DFT results

With ωB97X-D3(BJ), we obtain for the pre-reaction complex of the gas-phase oxidative addition CuI + N2H4 → Cu(NH2)2I (singlet) a N-N distance (bond that the reaction breaks) of 1.43 Å, a N-N Mayer bond order (bond that the reaction breaks) of 1.06, a Cu-N distance (shorter bond that the reaction forms) of 1.98 Å, a Cu-N Mayer bond order (shorter bond that the reaction forms) of 0.51, a Cu-N distance (longer bond that the reaction forms) of 2.87 Å and a Cu-N Mayer bond order (longer bond that the reaction forms) of 0.00.